Si: the Si(001) surface with 1 C, 2 F and 1 H added, and 1 Si removed, structure 401387 was studied in r2SCAN meta-GGA, where its E_rel (start = 0) equals -8.22 eV.